First-principles data

With r2SCAN, we obtain for the (211) surface of MgPt7 (Fm-3m) a γ_surf of 1.9 J/m^2.
Calculations on the (100) surface of Hg7Cd24AuTe32 (P-42m) with r2SCAN+rVV10 yield a γ_surf of 0.5 J/m^2.
Calculations on a (211)-oriented tetragonal magnesium zinc tin arsenide MgZnSn2As4 surface (I-4, No. 82) with r2SCAN+rVV10 yield a γ_surf of 0.8 J/m^2.
Calculations on a (100)-oriented cubic vanadium osmium silicide V6OsSi surface (Pm-3, No. 200) with r2SCAN yield a γ_surf of 2.8 J/m^2.
With r2SCAN, we obtain for a (2-1-11)-oriented trigonal rubidium vanadium oxide Rb3V5O14 surface (P31m, No. 157) a γ_surf of 0.6 J/m^2.
Calculations on the (110) surface of MgCuZn (Imma) with r2SCAN yield a γ_surf of 1.4 J/m^2.
With r2SCAN, we obtain for a (100)-oriented orthorhombic Sc-Ni-Cu compound ScNiCu surface (Imma, No. 74) (NM calculation) a γ_surf of 1.8 J/m^2.
With r2SCAN+rVV10, we obtain for a (01-12)-oriented rhombohedral Sc-Au-Al compound Sc4Au3Al surface (R-3m, No. 166) a γ_surf of 1.6 J/m^2.